Simulation summary

r²SCAN run on Ga vacancy point defect near the junction of GaN(0001) and Al0.25Ga0.75N lattice-coherent with it in the plane, 4.2 Å into GaN from interface 2, N-polarity (000-1) face of GaN touching Al0.25Ga0.75N, 4 bonds to N (remark: one site in one model; the defect moves or rebonds away from this site; a broken-symmetry spin state; the same calculation in HSE06 missed its lab check) finished: effective U for charge state +1 = 0.11 eV
HSE06 run on H interstitial near the interface between HfO2 and In-terminated InAs(001), 6.2 Å into the InAs from interface 1, the upper cation-terminated (001) face of InAs against HfO2, bonded to 1 As at charge +1, bonded to 1 In at charge -1 (remark: one site in one model; its depth differs with its charge; this method missed its lab check) finished: effective U for charge state 0 = -0.61 eV
HISS run on In-vacancy defect near the interface of pseudomorphically strained In0.5Ga0.5As on InP(001), 6.7 Å into the InP from interface 1, site bonded to 4 P (remark: one site in one model; the defect moves or rebonds away from this site; not converged with the cell's size; the same calculation in HSE06 missed its lab check) finished: effective U for charge state 0 = -0.05 eV, effective U for charge state -1 = -0.81 eV, effective U for charge state -2 = 0.56 eV
r²SCAN run on an O vacancy near the interface of Al2O3 on In0.5Ga0.5As(110), 0.8 Å into the amorphous Al2O3 from interface 2, the lower (110) face of In0.5Ga0.5As against Al2O3, at a site bonded to 2 Al + 1 Ga (remark: one site in one model; includes a wider rearrangement of the stack; not converged with the cell's size; the same calculation in HSE06 missed its lab check) finished: effective U for charge state -1 = 0.49 eV